DFT results

With PET-MAD-S 1.6 (machine-learned potential), we obtain for Ca2RhZn3 in R-3m a compression modulus of 70 GPa.

With PET-OMat-S (machine-learned potential), we obtain for NbTiSi in Fmmm a compression modulus of 159 GPa.

Calculations on indium monotelluride-II (-2% uniaxial strain parallel to [111]) with HSE06 yield a minimum optical phonon frequency ω_min at the Γ point (imaginary modes negative) of 79.10 cm⁻¹.

With r2SCAN, we obtain for ordered BeCd0.5Hg0.5Se2 in I-4 a minimum optical phonon frequency ω_min at the Γ point (imaginary modes negative) of 47.32 cm⁻¹, a lattice thermal conductivity at room temperature, averaged over x, y and z of 3.034 W/m-K, a κL perpendicular to c at room temperature of 3.227 W/m-K, a κL,c(300 K) of 2.649 W/m-K and a directionally averaged lattice thermal conductivity at room temperature without isotope scattering of 3.073 W/m-K.